DFT results

At the r2SCAN+rVV10 level, one NH3 molecule in densified amorphous SiO2 (at one cell's bottleneck, in a ring of 8 Si and 8 O atoms, centred 1.74 Å from the nearest atom of the undisturbed glass, closest contact H to O 1.82 Å) (remark: the glass is a bond-switching model; one of the path's saddles is unconfirmed, so the barrier may be too low; a lower path may be missing) shows a hopping distance for the barrier crossing of 4.1 Å, a maximum net displacement of a glass atom in the jump over the barrier of 0.6 Å, a ΔE‡ for that one hop from the shallower to the deeper site (coarser settings) of 0.94 eV and a saddle-point energy of that single hop relative to its lower-energy endpoint (lower-precision settings) of 1.23 eV.
According to r2SCAN+rVV10, one CO2 molecule in Si₄₂C₁₀O₆₄ model of amorphous silicon oxycarbide containing 9 at.% carbon and no hydrogen (diffusion bottleneck of a single cell, ring with 10 Si, 1 C and 9 O, center 2.43 Å from the nearest atom of the guest-free host, shortest contact d(C–O) = 2.52 Å) (remark: the glass is a bond-switching model; for the intact gas, which may also react with the glass) has a hopping distance for the barrier crossing of 3.7 Å, a maximum net displacement of a glass atom in the jump over the barrier of 0.2 Å, a ΔE‡ for that one hop from the shallower to the deeper site (coarser settings) of 0.12 eV and a saddle-point energy of that single hop relative to its lower-energy endpoint (lower-precision settings) of 0.85 eV.
At the r2SCAN+rVV10 level, one Ar atom in Al₂O₃ in the amorphous state (closest guest–host pair Ar···O at 2.41 Å, in one cell's bottleneck, bounded by a ring of 5 Al plus 5 O and centred 1.87 Å from the nearest atom of the glass without the guest) (remark: a learned potential made the glass; bonds of the glass change) shows a hopping distance for the barrier crossing of 4.9 Å, a maximum net displacement of a glass atom in the jump over the barrier of 0.8 Å, a ΔE‡ for that one hop from the shallower to the deeper site (coarser settings) of 1.02 eV and a saddle-point energy of that single hop relative to its lower-energy endpoint (lower-precision settings) of 4.10 eV.
At the r2SCAN+rVV10 level, one H2O molecule in amorphous Si₄₀O₇₀ (SiOₓ, x = 1.75) (closest guest–host pair H···O at 1.68 Å, in one cell's bottleneck, bounded by a ring of 11 Si plus 9 O and centred 2.03 Å from the nearest atom of the glass without the guest) (remark: the glass is a bond-switching model) shows a hopping distance for the barrier crossing of 5.1 Å, a maximum net displacement of a glass atom in the jump over the barrier of 0.1 Å, a ΔE‡ for that one hop from the shallower to the deeper site (coarser settings) of 0.72 eV and a saddle-point energy of that single hop relative to its lower-energy endpoint (lower-precision settings) of 0.75 eV.